Computed values

Formula	Symmetry	Case	Method	Remark	Result
wurtzite AlN with 8.33% Mg and 8.33% Ti on the cation sublattice	-	(0001) thin film under -3% biaxial strain, one quasirandom Al40Mg4Ti4N48 supercell, monodomain state	LDA	not checked against measurements	elastic stiffness constant C11 403 GPa; elastic stiffness constant C12 184 GPa; elastic stiffness constant C13 128 GPa; elastic stiffness constant C33 386 GPa; elastic stiffness constant C44 89 GPa
MgAl2O4 spinel	-	nitrogen replacing oxygen	HSE06	the carriers may be the host's own; a charge may not be stable; not checked against measurements	most positive stable charge 4 e
clean Cu(111) surface	-	reaction HfCp(NMe2)3 → C11H22HfN3* + H* (by C-H scission; HfCp(NMe2)3 = (cyclopentadienyl)tris(dimethylamido)hafnium) at a full inhibitor layer of 3-hexyne (bound by hexyne → C6H9* + ½ H2; 2.7 per nm²), supercell area 1.48 nm², p_gas = 10 Pa	transition-state theory on optB88-vdW//r2SCAN+rVV10	not checked against measurements; an unconfirmed saddle; the inhibitors move aside, over an unknown barrier; with estimated vibrations	Arrhenius activation energy of the reaction from the adsorbed state at 250 °C 1.64 eV; log10 of the rate constant from the adsorbed state in s⁻¹ at 250 °C -3.1; base-10 logarithm of the reactive sticking coefficient, 250 °C -12.9
WCl6 adsorbed on bare cubic TaN(100), distorted	-	coverage 0.65 per nm², intact	rev-vdW-DF2	the same calculation in r2SCAN+rVV10 missed its lab check; the thin slab distorts; the surface is metastable, as it has a lower form; at best metastable, as a reacted form is lower in r2SCAN+rVV10	ΔE_ads (negative means binding) -4.91 eV
monoclinic Ga2O3	-	complex formed by magnesium replacing gallium and a hydrogen interstitial, charge +1, spin 1/2, on the Ga site with 6 O at a mean 2.00 Å, about C1 symmetry, nucleus: O with 2 Ga at 1.82 Å and 1 Mg at 1.97 Å, 2.83 Å from the atom with the most spin	r2SCAN on HSE06 geometries	in a test radical the isotropic part was over 25% off the all-electron value	isotropic ¹⁷O HFCC -9.23 MHz; ¹⁷O axial hyperfine parameter b with A∥ = a + 2b -9.86 MHz
In-Ga-Zn oxide (amorphous, 4:2:3 metal atomic ratio)	-	O atom (of those within 4 Å) whose 1s level changes most at an O vacancy holding one H (charge -1; with two electrons trapped on metals)	HSE06 on r2SCAN geometries	such values missed their lab check; a learned potential made the glass; most sites may ionize in a larger cell; some sites include a lasting rearrangement of the glass; most sites are probably less stable than at charge +1	mean absolute nuclear quadrupole coupling constant C_Q of oxygen-17 across 15 sites 4.06 MHz; smallest magnitude of C_Q = e²qQ/h for ¹⁷O among 15 sites 1.85 MHz; ¹⁷O C_Q magnitude (max of 15 sites) 5.80 MHz; spread (1 s.d.) in the absolute value of the nuclear quadrupole coupling constant C_Q of ¹⁷O among 15 sites 1.31 MHz
the reactant complex of the gas-phase reaction MoOCl4 + Si(OH)(OSiH3)3 → MoO(OH)Cl3 + SiCl(OSiH3)3	-	singlet; second reactant: a molecular model of a lone silanol; surface modeled: silica	r2SCAN-D4//ωB97X-D3(BJ)	not checked against measurements	enthalpy relative to the separated reactants at 298 K -62.7 kJ mol⁻¹
amorphous TiO2 surface bearing 4.1 OH groups per nm²	-	reaction O-[C4H12NSi]* + HfCl4 → O-HfCl3* + [C4H12NSi]Cl* at a full inhibitor layer of bis(dimethylamino)dimethylsilane (bound by SiMe2(NMe2)2 + H* → SiC4H12N* + C2H7N; 2.0 per nm²), supercell area 1.46 nm², p_gas = 10 Pa	transition-state theory on HSE06-D3(BJ)//r2SCAN+rVV10	not checked against measurements; one patch of a glass that a learned potential made; with estimated vibrations	log10 of the rate constant from the adsorbed state in s⁻¹ at 250 °C 2.5
gaseous Ti(MeCp)F3	-	name: trifluoro(methylcyclopentadienyl)titanium	ωB97X-D3(BJ)	-	center-to-ligand d_min(Ti–C) 2.334 angstrom; longest center-to-ligand Ti–C distance 2.364 angstrom; distance from central Ti to ligand F 1.775 angstrom; smallest F–Ti–F valence angle 104 degrees; maximum bond angle θ(F-Ti-F) 105 degrees; smallest F-Ti-MeCp angle 113 degrees
bixbyite In2O3	Ia-3	Mn on In's site, on the 24d site with 6 O neighbours at a mean 2.19 Å, in the growth that favours it most, with chemical potentials relative to the elements of -2.98 eV for Mn and -2.22 eV for In	r2SCAN with HSE06 band edges	a lower state may be missing; not checked against measurements	charge-state +1 formation energy (EF at the VB maximum) -1.65 eV; charge-state 0 formation energy (EF at the VB maximum) 0.50 eV; defect formation energy E^f for a mid-gap Fermi level -0.35 eV
Si(111) with a full layer of H, one on each top Si atom	-	etch step (*Si)3SiF + F(g) → (*Si)2SiF2 + *Si• (F• breaking the Si-Si back bond), lateral cell area of 1.15 nm²	r2SCAN+rVV10	this method missed its lab check on barriers; a barrierless path may exist; its electronic state is in doubt; semilocal DFT tends to lower or remove radicals' barriers; the etchant has already bound at the start; the saddle covers only part of the step; the saddle may be that of another motion	barrier for the reverse step, starting from an intermediate 0.85 eV
orthorhombic ZrIr	Cmcm	-	RPBE	not checked against measurements	ħ²ω_p² (Drude, E ∥ a) 30.6 eV²; square of the intraband plasma energy along the b axis 5.70 eV²; square of the intraband plasma energy along the c axis 13.6 eV²
interstitial F in a stack of orthorhombic Hf0.5Zr0.5O2 between TiN(111) electrodes with 5.6 more O per nm²	-	1.6 Å inside the electrode from interface 1, 6.3×10¹³ per cm²	r2SCAN	one site in one model; the defect moves or rebonds away from this site	d_min of the F atom (bond to Ti) 2.06 angstrom; Bader charge of the F atom -0.87 e
amorphous InGaZnO4 of low density (5.24 g/cm³)	-	O atom (bonded to 2 In and 1 Ga at 1.83 to 2.18 Å), defect-free, quenched sample 4	LAK on r2SCAN geometries	such values missed their lab check; a learned potential made the glass	¹⁷O C_Q 4.81 MHz
cubic W	Im-3m	randomly distributed N interstitials, defect-to-lattice-site ratio 3.0:100	PBEsol	-	r.m.s. atomic displacement √⟨u²⟩ relative to the lattice sites 0.10 angstrom; largest principal strain against the perfect crystal at equal volume (in any cell, uncertain by up to 2 points) 1.2 %; average CN (interstitial–W) 6
gas-phase reaction MoCl5 + Si(OH)(OSiH3)3 → Mo(OH)Cl4 + SiCl(OSiH3)3	-	second reactant: a molecular model of a lone silanol; surface modeled: silica	ωB97X-D3(BJ)	-	Δ‡S at 298 K and 1 bar (doublet PES, referenced to separated reactants) -240.1 J/(mol K); zero-point energy correction to the activation enthalpy from separated reactants (doublet pathway) 6.8 kJ mol⁻¹